[DFT-PBE] Ag2 F5 Na3 (space group Immm): volume = 14 Å³/atom
[LDA+U] Bi2 Se4 Zn1 (space group R-3m), 2D form, 2 layers: ionization energy = 5.5 eV
[DFT-r2SCAN] Cu2 In1 O4 Sc1 (space group P-3m1), Zn-on-In substitution (Zn(In)), under -1% of biaxial strain in the (0001) plane, 1 in 4: substitution energy = 1.1 eV
[PBE+D3] In1 Te1 (space group P6_3/mmc), 2D form, 2 layers: electron affinity = 4.0 eV
[DFT-PBEsol] Pd4S (space group P-421c), (001) surface, 11.1 Å film: density of states within about 0.2 eV of the Fermi level = 0.595 states/eV per atom
[revTPSS] Ga2AlAs3 (space group Imm2), neutral Al-on-Ga antisite, 30-atom cell, from the pure elements (remark: doubtful: it includes the strain energy of another functional's geometry): formation energy = -0.3 eV
[DFT-PBEsol] N1 Se1 Ta1 (space group P2_1/c): density of states within about 0.4 eV of the Fermi level = 0.148 states/eV per atom
[PBE+D3(BJ)] Pt4 Se10 Sn1 (space group C2/m), 2D form, 1 layer: mean distance to the nearest neighbour = 2.529 Å, height between the outermost atoms = 3.060 Å, lattice constant a = 3.732 Å, lattice constant b = 32.20 Å
[DFT-PBEsol] Au1 Bi2 Pd1 Sn6(001) surface (space group P2), 17.6 Å film: surface energy = 0.4 J/m2
[r²SCAN+D3(BJ)-ATM] Cu1 Na1 S4 Y2 (space group Cmcm): volume = 21 Å³/atom
[DFT-PBEsol] γ-CuTi-type TiAg(100) surface, 10.1 Å film: density of states within about 0.2 eV of the Fermi level = 0.791 states/eV per atom
[PET-OMat-S (machine-learned potential)] Ge1 Mo1 Si7 W3 (space group Amm2), Hf-on-W substitution (Hf(W)) (next to 10 Si), 1 in 6: substitution energy = 0.3 eV
[DFT-PBEsol] monoclinic CoGe: density of states within about 0.2 eV of the Fermi level = 0.528 states/eV per atom
[DFT-PBEsol] SnSi3O8 (space group Cmmm), As substituting for O (next to 3 Si), 1 in 32: substitution energy = 8.8 eV
[DFT-PBE] γ-CuI: calculated band gap = 0.9 eV; vs observed: band gap = 3.1 eV (γ, direct)
[DFT-HSE06] S1 Se7 Sn4 (space group Pm), 2D form, 2 layers: calculated band gap = 1.4 eV
[DFT-HSE06] Al2 As3 Ga2 Sb1 (space group R3m): calculated band gap = 0.4 eV
[DFT-PBEsol] Hf3 O8 Zr1 (space group Pmm2), neutral interstitial Cu (Cu(i)), 24-atom cell: largest shift of a host atom = 0.196 Å
[DFT-PBEsol] Cu1 Mn2 Ni1 Sb2 (space group P-4m2): volume = 17 Å³/atom
[r²SCAN+D3(BJ)] S4 Sn1 Zr1 (space group P2/m) (remark: doubtful: the gap is so narrow that the bands may be inverted): mean electron effective mass = 0.42 m_e
[PET-MAD-S 1.6 (machine-learned potential)] Al2 Si2 Sr1 (space group P-3m1), neutral missing Si atom (v(Si)), 30-atom cell, from the pure elements: formation energy = 2.1 eV
[DFT-PBE] C1 Hf2 N2 Ti1 (space group Imm2), neutral interstitial B (B(i)), 30-atom cell, from the pure elements: formation energy = 3.8 eV
[PBE+D3(BJ)] Nb1 Te4 W1 (space group Pmn2_1), 2D form, 1 layer: cleavage energy = 0.6 J/m2
[DFT-PBE] Pd5CdSe (space group P4/mmm), Co substituting for Cd, 1 in 4: density of states within about 0.4 eV of the Fermi level = 0.565 states/eV per atom, spin polarisation near the Fermi level = -28.55 %, net spin moment of the cell = 3.108 μB, largest spin moment on one atom = 2.265 μB
[DFT-PBEsol] Sb1 Se4 V1(110) surface (space group Imma), 10.3 Å film: surface energy = 0.2 J/m2
[DFT-PBE] Al1 N3 Sc2, (10-10) thin film, about 8 Å thick ({211} on the underlying cubic axes): ionization energy = 3.9 eV
[PET-OMat-S+D3(BJ) (machine-learned potential)] S7 Se3 Sn5 (space group P3m1): elastic constant C44 = 7.83 GPa, Poisson's ratio (Hill average) = 0.268
[DFT-PBE] GaAl3P2Sb2 (space group R3m): lattice constant a = 4.151 Å, lattice constant c = 40.80 Å, density = 3.732 g/cm³, mean distance to the nearest neighbour = 2.483 Å, shortest distance between two atoms = 2.381 Å
[DFT-r2SCAN] CaNiZnP2 (space group I-4m2), (100) surface, 7.7 Å film: work function = 3.6 eV
[DFT-PBE] Pd1 Pt1 Si2(100) surface (space group Pmn2_1), 3.6 Å film: work function = 4.9 eV
[PET-OMat-S (machine-learned potential)] Ga6Te3SeS2, sheet: highest zone-centre vibration of the computed cell = 289.0 cm⁻¹
[revPBE] Cl6 K2 Mo1(111) surface (space group Fm-3m), 5.6 Å film: density of states within about 0.2 eV of the Fermi level = 0.660 states/eV per atom, spin polarisation near the Fermi level = 100 %, largest spin moment on one atom = 1.684 μB